| Formula | Symmetry | System | Theory | Remark | Result |
|---|---|---|---|---|---|
| WPt3 | Pmmn | (001) surface, 9.7 Å film | MS-B86bl | - | density of states within about 0.2 eV of the Fermi level 0.668 states/eV per atom |
| CoCu6Ni | P3m1 | (11-20) surface plane, 5.0 Å thick | PBEsol | - | density of states within about 0.2 eV of the Fermi level 0.723 states/eV per atom; spin polarisation near the Fermi level -46.49 %; largest spin moment on one atom 1.846 μB |
| Hf5PtZn4 | P4/mmm | (101) surface plane, 12.9 Å thick | LDA | - | density of states within about 0.2 eV of the Fermi level 0.761 states/eV per atom |
| Cu2MgZn4 | R-3m | (0001) surface plane, 6.2 Å thick | r2SCAN | doubtful | density of states within about 0.2 eV of the Fermi level 0.376 states/eV per atom |
| In4SbSe3 | I4/mmm | (100) surface plane, 14.7 Å thick | r²SCAN+D3(BJ) | - | density of states within about 0.2 eV of the Fermi level 0.340 states/eV per atom |
| Se | Cmcm | (100) surface plane, 12.4 Å thick | PBEsol+D3(BJ) | doubtful | density of states within about 0.2 eV of the Fermi level 0.257 states/eV per atom |
| AuGeZr4 | P4/mcc | (101) surface plane, 4.2 Å thick | PBEsol | - | density of states within about 0.2 eV of the Fermi level 1.160 states/eV per atom |
| IrLaNi2 | R3m | (11-20) surface plane, 6.3 Å thick | LDA | - | density of states within about 0.2 eV of the Fermi level 1.013 states/eV per atom |
| Au6GeSr | R-3m | (11-20) surface plane, 10.3 Å thick | PBEsol | - | density of states within about 0.2 eV of the Fermi level 0.309 states/eV per atom |
| Au3Pd2Sn2 | C2/m | - | WC | - | density of states within about 0.2 eV of the Fermi level 0.281 states/eV per atom |
| Ca4NSn2 | I41/amd | (001) surface plane, 7.2 Å thick | r2SCAN | doubtful | density of states within about 0.2 eV of the Fermi level 0.609 states/eV per atom |
| Al5Co6Ga | Cmmm | (010) surface plane, 18.0 Å thick | PBEsol | - | density of states within about 0.2 eV of the Fermi level 0.492 states/eV per atom |